Calculated properties

| compound | space group | theory | ε′(633 nm) | imaginary part of the dielectric function at 633 nm |
|---|---|---|---|---|
| NbRhAl | P63/mmc | DFT-r2SCAN | -8.7 | 33 |
| Ca6ZnIn5 | Cmmm | DFT-r2SCAN | -8.9 | 12 |
| Sc3Te4 | Pbam | r2SCAN+rVV10 | 11 | 7.2 |
| ScIrAl5 | P4/mmm | DFT-r2SCAN | 2.3 | 21 |